With Meep, on r2SCAN, we obtain for TiWGe2Si2 (F222, No. 22) a WGP extinction ratio at 365 nm of 52.8 dB and a WGP transmittance at 365 nm of 60 %.

Calculations on Ti2O2Te (P42/nmc, No. 137) with Meep, on r2SCAN+U with the gap of HSE06 yield a WGP extinction ratio at 365 nm of 7.9 dB and a WGP transmittance at 365 nm of 80 %.

With Meep, on r2SCAN with the gap of HSE06, we obtain for CaCu2O4 (I41/a, No. 88) (gap: HSE06, wavelength: 365, period: 100, width: 30, height: 150) a WGP extinction ratio at 365 nm of 15.5 dB and a WGP transmittance at 365 nm of 75 %.

Calculations on Sc3TiRu4 (Im-3m) (gap: HSE06, wavelength: 365, period: 100, width: 30, height: 150) with an index that was given by hand (remark: with an index that was given by hand) yield a WGP extinction ratio at 365 nm of 49.4 dB, a WGP transmittance at 365 nm of 60 %, a film refractive index at 365 nm of 3.78 and an optical constant k of the film at 365 nm of 2.36.

With Meep, on r2SCAN with the gap of HSE06, we obtain for ReAlSi (I4mm, No. 107) a WGP extinction ratio at 365 nm of 21.9 dB and a WGP transmittance at 365 nm of 48 %.

Calculations on CaNi3CoO8 (R-3m, No. 166) with Meep, on r2SCAN+U yield a WGP extinction ratio at 365 nm of 18.5 dB and a WGP transmittance at 365 nm of 68 %.

With Meep, on r2SCAN, we obtain for Ga4Bi3As (I-42m) a WGP extinction ratio at 365 nm of 54.8 dB and a WGP transmittance at 365 nm of 59 %.

Calculations on TaGaSi (Cmcm, No. 63) with Meep, on r2SCAN+D4 yield a WGP extinction ratio at 365 nm of 47.8 dB and a WGP transmittance at 365 nm of 60 %.

Calculations on PbSb2S4 (Pnma, No. 62) with Meep, on r2SCAN with the gap of HSE06 yield a WGP extinction ratio at 365 nm of 57.0 dB and a WGP transmittance at 365 nm of 58 %.

With Meep, on r2SCAN, we obtain for Y3Zn2Al2Ge4As (R3m, No. 160) a WGP extinction ratio at 365 nm of 34.3 dB and a WGP transmittance at 365 nm of 64 %.

With Meep, on r2SCAN, we obtain for SrZn2Sb2 (P-3m1, No. 164) a WGP extinction ratio at 365 nm of 42.8 dB and a WGP transmittance at 365 nm of 62 %.

Calculations on Li2AgSb (F-43m, No. 216) (gap: G0W0, wavelength: 365, period: 100, width: 30, height: 150) with Meep, on r2SCAN+rVV10 with the gap of G0W0 from r2SCAN yield a WGP extinction ratio at 365 nm of 56.6 dB and a WGP transmittance at 365 nm of 56 %.

With Meep, on r2SCAN+U, we obtain for ε-TiO a WGP extinction ratio at 365 nm of 25.6 dB and a WGP transmittance at 365 nm of 66 %.

Calculations on CrRe4N3 (P-6m2, No. 187) (gap: HSE06, wavelength: 365, period: 100, width: 30, height: 150) with Meep, on r2SCAN yield a WGP extinction ratio at 365 nm of 49.3 dB and a WGP transmittance at 365 nm of 60 %.

Calculations on Li6Cd5SnSb4 (P1, No. 1) with Meep, on r2SCAN+rVV10 with the gap of HSE06 yield a WGP extinction ratio at 365 nm of 63.5 dB and a WGP transmittance at 365 nm of 58 %.

With Meep, on r2SCAN with the gap of HSE06, we obtain for DyBiSbAsSe6 (P21/m, No. 11) (remark: a lower bound) a WGP extinction ratio at 365 nm of 67.6 dB.

With Meep, on r2SCAN with the gap of HSE06, we obtain for Sc3Ni2AuSiSb2 (P3m1, No. 156) a WGP extinction ratio at 365 nm of 39.7 dB and a WGP transmittance at 365 nm of 62 %.

Calculations on LaInSn3Se5 (R3m) with Meep, on r2SCAN with the gap of HSE06 yield a WGP extinction ratio at 365 nm of 39.2 dB and a WGP transmittance at 365 nm of 64 %.

Calculations on Y3Re5In (P63/mmc) with Meep, on r2SCAN yield a WGP extinction ratio at 365 nm of 29.6 dB and a WGP transmittance at 365 nm of 66 %.

With Meep, on r2SCAN+rVV10 with the gap of HSE06, we obtain for Li2CdSi (F-43m, No. 216) a WGP extinction ratio at 365 nm of 44.3 dB and a WGP transmittance at 365 nm of 62 %.

Calculations on TiNb4O5 (P4/m, No. 83) with Meep, on r2SCAN+U yield a WGP extinction ratio at 365 nm of 21.1 dB and a WGP transmittance at 365 nm of 64 %.

Calculations on Li5AgSb2 (P-4m2, No. 115) (gap: HSE06, wavelength: 365, period: 100, width: 30, height: 150) with Meep, on r2SCAN with the gap of HSE06 yield a WGP extinction ratio at 365 nm of 47.7 dB and a WGP transmittance at 365 nm of 51 %.

With Meep, on r2SCAN, we obtain for TiW3P4 (P-6m2, No. 187) a WGP extinction ratio at 365 nm of 41.7 dB and a WGP transmittance at 365 nm of 63 %.

Calculations on Ni3MnO7 (P-1, No. 2) (gap: HSE06, wavelength: 365, period: 100, width: 30, height: 150) with Meep, on r2SCAN yield a WGP extinction ratio at 365 nm of 23.3 dB and a WGP transmittance at 365 nm of 66 %.

With Meep, on r2SCAN, we obtain for HfSbTe (P4/nmm) a WGP extinction ratio at 365 nm of 47.0 dB and a WGP transmittance at 365 nm of 61 %.

With Meep, on r2SCAN, we obtain for Sc2ReAl (Fm-3m) a WGP extinction ratio at 365 nm of 40.1 dB and a WGP transmittance at 365 nm of 63 %.

Calculations on CuRuSe4 (P21/c, No. 14) with Meep, on r2SCAN yield a WGP extinction ratio at 365 nm of 31.7 dB and a WGP transmittance at 365 nm of 65 %.

With Meep, on r2SCAN with the gap of HSE06, we obtain for PbSc2Se4 (R-3m) (gap: HSE06, wavelength: 365, period: 100, width: 30, height: 150) a WGP extinction ratio at 365 nm of 47.4 dB and a WGP transmittance at 365 nm of 55 %.

Calculations on Ru2Os4Ir (P63/mmc, No. 194) with Meep, on r2SCAN yield a WGP extinction ratio at 365 nm of 41.4 dB and a WGP transmittance at 365 nm of 68 %.

With Meep, on r2SCAN, we obtain for Ru3OsGa4Al4 (P4mm, No. 99) (gap: HSE06, wavelength: 365, period: 100, width: 30, height: 170) (remark: a lower bound) a WGP extinction ratio at 365 nm of 67.3 dB.

With Meep, on r2SCAN, we obtain for W2CuGaAl4 (Pmm2) a WGP extinction ratio at 365 nm of 54.4 dB and a WGP transmittance at 365 nm of 58 %.

With Meep, on r2SCAN, we obtain for SrGe3Si4 (Cm) a WGP extinction ratio at 365 nm of 43.7 dB and a WGP transmittance at 365 nm of 63 %.